Task: estimate the PBE result for Ga8P3As2Sb3 in Pm.
Answer: minimum first-shell distance around Sb 2.600 Å and first-shell Sb bond distance (max.) 2.676 Å

Q: What does r²SCAN+rVV10 give for InB2As3 in Fmm2?
A: The ΔE_f is 0.36 eV atom⁻¹.

Task: estimate the PBEsol result for La2YAl3O9 in Cmmm (at 6 gigapascals).
Answer: first-shell Y bond distance (max.) 2.623 Å and change in cell volume -2.652 %

Q: What does r²SCAN+D3(BJ) give for antifluorite Li2O (under biaxial strain of +1.2% in the (001) plane)?
A: The strain energy E_s is 1.661 meV atom⁻¹ and the half-trace of the in-plane stress tensor (compression negative) is 2.890 GPa.

Task: estimate the PBEsol result for AuAg2Sn in Pmm2 (under biaxial strain of +0.8% in the (010) plane).
Answer: N(E) within ~0.2 eV of E_F 0.291 states/eV per atom, strain energy E_s 0.930 meV atom⁻¹ and half-trace of the in-plane stress tensor (compression negative) 0.994 GPa

Q: What does PBE give for IrPd3Si4 in Pm?
A: The mean bond length between the Pd site and its 10 nearest neighbours is 2.683 Å.

As measured, unstrained GaP (F-43m) has an electronic permittivity of 9.11 (300 K) and a refractive index of 3.2 (298 K).
Q: What does PBEsol give for GaP in R-3m (under biaxial strain of +0.75% in the (0001) plane) (remark: doubtful)?
A: The average high-frequency dielectric constant is 12.70 and the direction-averaged n(0) is 3.563.

Task: estimate the PBEsol result for Hf5CuSn3 in P63/mcm (at 2 GPa).
Answer: V/N 19.6 Å³/atom